Computed values

| Crystal | Symmetry | Case | Functional | Remark | Result | experiment |
|---|---|---|---|---|---|---|
| Sn₂GeSe₆ | C2/m, monoclinic | - | LDA (VWN) | doubtful: the gap is so narrow that the bands may be crossed or inverted | computed band gap Eg 0.11 eV | - |
| Ge₂SiC | P3m1, trigonal | (112̄0) surface, thickness t = 7.1 Å | LDA | - | ionisation energy 4.54 eV | - |
| Hg₃Te₂Br₂ | I2₁3, cubic | antimony substituting for tellurium, on 1 of 8 sublattice sites | HSE06@PBE | - | computed energy gap between occupied and unoccupied states 0.728 eV; largest atomic spin magnetic moment 0.186 μ_B | - |
| Ca₂PI | R3̄m, rhombohedral | (112̄0) surface, thickness t = 4.3 Å | AM05 | - | ionisation energy 3.53 eV | - |
| MoRu₃ | P6₃/mmc, hexagonal | (0001) surface, thickness t = 10.7 Å | r²SCAN | - | surface energy σ 2.54 J m-2 | - |
| SnGeO₄ | Cmmm, orthorhombic | neutral tin on the germanium site, 24-site supercell, all Δμ = 0 relative to the elemental phases | SevenNet-l3i5 (machine-learned potential) | - | formation energy -0.07 eV | - |
| Te₈S | C2, monoclinic | (100) surface, thickness t = 7.4 Å | PBE | doubtful: it includes the strain energy of another functional's geometry | surface energy σ 0.18 J m-2 | - |
| fluorite-type PtGa₂ | - | (110) surface, thickness t = 10.5 Å | PBEsol | - | surface energy σ 1.17 J m-2 | - |
| V₂NbC₃ | P3̄m1, trigonal | - | PBE | - | formation energy from the elements -0.50 eV/atom | - |
| SbPO5 | C2/c | F substituting for O (site 3 of 3), 1 in 20 | optB88-vdW | - | cell spin magnetic moment 0.969 μ_B; largest atomic spin magnetic moment 0.261 μ_B | - |
| CoFe | Imma, orthorhombic | (001) surface, thickness t = 4.0 Å | PBEsol | - | average nearest-neighbour interatomic distance 2.338 Å; slab thickness between the outermost nuclei 1.997 Å; shortest interatomic distance 2.338 Å | - |
| HgTe | P3₂21, trigonal | selenium substituting for tellurium, on 1 of 12 sublattice sites | r²SCANh | - | computed largest spacing between adjacent energy levels near the Fermi level 1.476 eV; computed energy gap between occupied and unoccupied states 1.476 eV | undoped HgTe (zincblende, F-43m): band gap 0.0 eV (298 K, zero-gap, direct) |
| CdHg₃Te₄ | P4̄3m, cubic | - | PBE | - | mean atomic volume 37.3 Å3/atom | - |
| ZrSnS₄ | I4̄m2, tetragonal | - | PBE | - | mean atomic volume 26.4 Å3/atom | - |
| cubic CdS | F4̄3m, cubic | (110) surface, thickness t = 4.2 Å | HSE06@PBE | - | ionisation energy 6.66 eV | CdS (phase not stated): ionisation energy 6.7 eV (single crystal, (110) face, 1x1 surface) |
| Bi₂Sb₂S₃Se₃ | Cm, monoclinic | - | PBE+D3(BJ) | - | direction-averaged hole mass mh (harmonic mean) 0.541 m_e | - |
| Zn2SSe | P3m1 | (11-20) surface, 9.9 Å film | revPBE+D3(BJ) | - | ionisation energy 5.82 eV | - |
| Mg2GeSnN4 | Pc | - | PBE | - | direction-averaged hole mass mh (harmonic mean) 0.487 m_e | - |
| AlBr₃ | C2/m, monoclinic | - | PBE+D3(BJ) | - | unit-cell parameter a 6.338 Å; b 10.97 Å; unit-cell parameter c 6.572 Å; mass per unit volume 4.079 g/cm^3; average nearest-neighbour interatomic distance 2.509 Å; β (conventional cell) 108.2 ° | AlBr3 (P21/c): density 3.2 g/cm³ (given as relative density) |
| wurtzite GaP | P63mc | (10-10) surface, 13.5 Å film | PBE0@PBE | - | ionisation energy 6.01 eV | GaP (F-43m): ionisation energy 5.83 eV (photothreshold) |
| Fe₃PtPd₂ | P4/mmm, tetragonal | (110) surface, thickness t = 7.7 Å | PBEsol | - | computed band gap Eg 0.00 eV | - |
| HfSnS₄ | P3m1, trigonal | chlorine substituting for sulfur (site 3 of 4), on 1 of 16 sublattice sites | r²SCAN+D3(BJ) | doubtful | cell spin magnetic moment 0.334 μ_B; largest atomic spin magnetic moment 0.062 μ_B | - |
| In₅AlAs₆ | P1, triclinic | neutral aluminum on the arsenic site (site 1 of 6), 24-site supercell, all Δμ = 0 relative to the elemental phases | r²SCAN | doubtful | formation energy 2.36 eV | - |
| Ga4Al2As5P | P1 | - | MS2 | - | electron effective mass m* 0.19 m_e | - |